DFT results

Calculations on Sc4MgCo3 (P4/mmm) with r²SCAN+SOC yield a magnetic anisotropy constant of -0.032 MJ/m³ and a magnetic anisotropy energy of -0.0094 meV per magnetic atom.